Simulation summary

Calculations on the (011) surface plane of Gd2Zn(SO4)2(TeO3)2 (space group P-1) (O-terminated, with half a plane of S2O2, O, O and Gd beneath, from the bulk band edges) with HSE yield an IP of 10.47 eV.
With HSE, we obtain for the (112) surface plane of Ti2Pt2GaBi (space group I-42d) (GaBi-terminated, with Pt beneath, from the bulk band edges) an IP of 5.05 eV.
Calculations on the (010) surface of BaGa4Se7 (space group Pc) (ending in half a plane of Se over BaGaSe, from the bulk band edges) with HSE yield an IP of 5.81 eV.
With r²SCAN, we obtain for the (21-31) surface of Y6ZrO12 (space group R-3) (ending in 3 O over O, from the bulk band edges) an IP of 6.04 eV.
Calculations on the (100) surface of Na2O2·8H2O (space group C2/c) (ending in H over O, from the bulk band edges) with r2SCAN+rVV10 yield an IP of 4.68 eV.
With r²SCAN, we obtain for the (011) surface of α-Ca(BH4)2 (space group Fddd) (ending in H over B, 3 H and Ca, from the bulk band edges) an IP of 8.36 eV.
Calculations on the (102) surface plane of CaSiP2 (space group P4_12_12) (P-terminated, with 3 Ca (out of Ca3Si), CaSi (out of Ca3Si) and P beneath, from the bulk band edges) with r²SCAN yield an IP of 4.69 eV.
With HSE, we obtain for the (100) surface plane of β-Gd2B4O9 (O-terminated, with half a plane of B, O, Gd, O and 3 O beneath, from the bulk band edges) an IP of 7.33 eV.